When a two-dimensional structure of Ga2In2SSe3 [#8] (2-layer-thick film) is calculated with PBE+D3(BJ), the cleavage energy Ecl is 0.3 J/m2.
We ran rev-vdW-DF2 on a two-dimensional structure of GeBi2Te4 [#166] (2-layer-thick film) and found that its cleavage energy Ecl is 0.3 J/m2.
We ran PET-OMAD-S+D3(BJ) (machine-learned potential) on a two-dimensional structure of SnHfS2Se2 [#6] (2-layer-thick film) and found that its cleavage energy Ecl is 0.6 J/m2.
When a sheet of WMo2S6 [Cm] (1 layer) is calculated with PET-OMAD-S+D3(BJ) (machine-learned potential), the cleavage energy Ecl is 0.9 J/m2.
We ran PET-OMat-S+D3(BJ) (machine-learned potential) on a two-dimensional structure of BiSbTe3 [#11] (1-layer) and found that its cleavage energy Ecl is 0.4 J/m2.
We ran r2SCAN+D4 on a two-dimensional structure of Bi2Sb2Se3Te3 [#12] (1-layer) and found that its cleavage energy Ecl is 0.3 J/m2.
We ran MACE-MPA-0+D3(BJ) (machine-learned potential) on a two-dimensional structure of β-GaSe (3-layer-thick film) and found that its cleavage energy Ecl is 0.3 J/m2.
We ran PET-OMat-S+D3(BJ) (machine-learned potential) on a two-dimensional structure of In2SeS [#156] (4-layer-thick film) and found that its cleavage energy Ecl is 0.3 J/m2.
When a two-dimensional structure of MgSn2O3 [#67] (1-layer) is calculated with LDA, the cleavage energy Ecl is 0.3 J/m2.
We ran PBE+D3(BJ) on a two-dimensional structure of ZnCdP2S6 [#5] (1-layer) and found that its cleavage energy Ecl is 0.3 J/m2.
When a sheet of orthorhombic Sb2Se3 [Pnma] (1 layer) is calculated with rVV10, the cleavage energy Ecl is 0.5 J/m2.
We ran PBE+D3(BJ) on a two-dimensional structure of BiAsSe2Te [#160] (1-layer) and found that its cleavage energy Ecl is 0.4 J/m2.
We ran PET-OMAD-S+D3(BJ) (machine-learned potential) on a sheet of HfSn2S4Se2 [Cm] (1 layer) and found that its cleavage energy Ecl is 0.5 J/m2.
When a sheet of In2AlGaSe2Te2 [Pm] (1 layer) is calculated with PET-OMat-S+D3(BJ) (machine-learned potential), the cleavage energy Ecl is 0.3 J/m2.
We ran LDA on a two-dimensional structure of SnZrS2Se2 [#6] (2-layer-thick film) and found that its cleavage energy Ecl is 0.2 J/m2.
When a two-dimensional structure of alpha-GeSe [#62] (3-layer-thick film) is calculated with LDA (remark: doubtful), the cleavage energy Ecl is 0.4 J/m2.